First-principles data

When CsMg4SbAs2 in #123 (-1% equibiaxial strain in (100)) is calculated with DSH, the calculated smallest direct gap is 1.771 eV.